DFT-PBEsol run on magnesium mercury selenide MgHg2Se3 (space group Imm2) finished: atomic volume = 27.9 Å³ per atom
r2SCAN+SOC run on rubidium lithium fluoride RbLi2F3 (space group Immm) finished: atomic volume = 12.1 Å³ per atom
DFT (LDA) run on PtTa2S4Se2 (space group C2/m) finished: atomic volume = 18.8 Å³ per atom
DFT-PBEsol run on Nb2RhCo2 (space group P4/mbm) finished: atomic volume = 13.6 Å³ per atom
DFT-PBEsol run on MgNiO2 (space group P-6m2) (remark: doubtful) finished: atomic volume = 10.4 Å³ per atom
PET-OMat-S (machine-learned potential) run on ordered Hf0.5Ti0.5VMo4 (space group Pmm2) finished: atomic volume = 16.9 Å³ per atom
DFT (LDA) run on SnZnAgNaS4 (space group I-4) finished: atomic volume = 22.3 Å³ per atom
DFT (r2SCAN) run on calcium yttrium oxide CaY2O4 (space group Cmcm) finished: atomic volume = 14.1 Å³ per atom
EAM (force field) run on Fe-Co-Pt-Ni compound FeCo2Pt3Ni2 (space group P4mm) (remark: doubtful: it relaxed to a cell whose proportions differ from the given one's by over 8%) finished: atomic volume = 12.1 Å³ per atom
EAM (force field) run on Co-Ni-Cu-Al compound CoNiCu6Al4 (space group C2/m) finished: atomic volume = 13.4 Å³ per atom
MACE-MPA-0 (machine-learned potential) run on Mg-Ti-Ir compound MgTi2Ir2 (space group P4/mbm) finished: atomic volume = 16.3 Å³ per atom
hybrid DFT (HSE06) run on Al5AsTe4 (space group Immm) finished: atomic volume = 23.1 Å³ per atom
MACE-MPA-0+D3(BJ) (machine-learned potential) run on ordered Ba1.5Sr0.5HfSe4 (space group Pm) finished: atomic volume = 32.1 Å³ per atom
PET-OMat-S (machine-learned potential) run on Ba-Pd-In compound BaPdIn (space group C2/m) finished: atomic volume = 30.5 Å³ per atom
PET-OMat-S (machine-learned potential) run on Cu3Nb2O8 (space group P-1) (remark: not the ground state) finished: atomic volume = 12.1 Å³ per atom
DFT-PBEsol run on chromium carbide Cr2C (space group R-3m) finished: atomic volume = 9.5 Å³ per atom
SOGGA11 run on NbCoP (space group Pnma) finished: atomic volume = 13.1 Å³ per atom
BEEF-vdW run on La-Co-Bi compound La4CoBi2 (space group Cmmm) finished: atomic volume = 31.6 Å³ per atom
r2SCAN+D3(BJ) run on ordered MoSSe0.5Te0.5 (space group Pm) finished: atomic volume = 20.5 Å³ per atom
rVV10 run on VSnSSe3 (space group Pm) finished: atomic volume = 23.8 Å³ per atom
DFT (r2SCAN) run on Hf-Ru-Ga compound Hf3Ru2Ga (space group P4/mmm) finished: atomic volume = 17.3 Å³ per atom
DFT-PBEsol run on Co-Sn compound CoSn4 (space group I41/acd) finished: atomic volume = 21.7 Å³ per atom
PET-MAD-S 1.6+D3(BJ) (machine-learned potential) run on ordered Cd0.5Zn0.5S (space group Cm) finished: atomic volume = 22.0 Å³ per atom
DFT (r2SCAN) run on Zr2RhAu6 (space group C2/m) finished: atomic volume = 17.8 Å³ per atom